First-principles data

Ni2RuPt (P4/mmm)
functional: r2SCAN meta-GGA
formation energy from the elements: 0.03 eV per atom

tetragonal V8Ni (I4/mmm)
functional: r2SCAN meta-GGA
shortest V–V distance: 2.54 Å
nearest-neighbour V–Ni distance: 2.56 Å

tetragonal KBaAg2Te4 (I4mm)
functional: r2SCAN+rVV10
ε_2^inter(3 eV): 3.2
ε_2^inter(5 eV): 8.1

half-Heusler TiPtSn
functional: r2SCAN meta-GGA
nearest-neighbour Pt–Sn distance: 2.68 Å
nearest-neighbour Ti–Pt distance: 2.68 Å

tetragonal NaNiAlF6 (P42nm)
functional: r2SCAN+U
main component V_zz of the EFG tensor at Na: -0.62 ×10²¹ V/m²
(V_xx − V_yy)/V_zz at the Na site: 0.58
abs(C_Q) for Na: 1.56 MHz
highest-frequency Na NQR line: 0.821 MHz
main component V_zz of the EFG tensor at Ni: 0.66 ×10²¹ V/m²
(V_xx − V_yy)/V_zz at the Ni site: 0.47

CsGdTe4 (P4/nbm)
functional: r2SCAN+rVV10
modulus of elasticity in shear: 17.9 GPa
modulus of elasticity in tension: 44.9 GPa
ν: 0.25
D_calc: 5.96 g/cc
bulk modulus −V(∂P/∂V): 29.2 GPa
universal elastic anisotropy (A_U): 1.2

cubic La6Si2ON (Fm-3m)
functional: r2SCAN meta-GGA
main component V_zz of the EFG tensor at La: -22.7 ×10²¹ V/m²
(V_xx − V_yy)/V_zz at the La site: 0.00
abs(C_Q) for La: 113 MHz
highest-frequency La NQR line: 24.2 MHz
main component V_zz of the EFG tensor at Si: 0.00 ×10²¹ V/m²
main component V_zz of the EFG tensor at O: 0.00 ×10²¹ V/m²

Gd3Sb5O12 (I-43m)
functional: r2SCAN shifted to the HSE06 gap
photon energy hν at the 10 per micron onset of direct absorption: 4.28 eV
α_dir(589 nm): 0.00 per μm
ideal solar conversion efficiency of a 0.5 micron thick PV cell without phonon-assisted absorption: 0.0 %

BaSrRu2Si2 (P4mm)
functional: r2SCAN+rVV10
wavelength of the reflectance dip: 700 nm
reflectance at the dip: 26 %

orthorhombic Ca8Pd3Ag2 (Cmmm)
functional: r2SCAN meta-GGA
average Bader volume of Ca: 17.3 Å^3
average Bader volume of Pd: 41.5 Å^3
average Bader volume of Ag: 52.5 Å^3

K4(O2)3 (Cc)
functional: HSE06 hybrid DFT
calculated E_gap: 0.27 eV

tetragonal MgSc4Se5 (I4/m)
functional: r2SCAN meta-GGA
ε_2^inter(3 eV): 0.71
ε_2^inter(5 eV): 7.8

tetragonal FrNa2F3 (I4/mmm)
functional: r2SCAN meta-GGA
volume per atom: 17.8 Å^3/atom

Sr2NiF6 (P42/mnm)
functional: r2SCAN+U
volume per atom: 16.2 Å^3/atom

monoclinic PtAg2Ga8 (C2/m)
functional: r2SCAN meta-GGA
formation energy from the elements: -0.11 eV per atom

SmCo2P2 (I4/mmm)
functional: r2SCAN meta-GGA
volume per atom: 14.2 Å^3/atom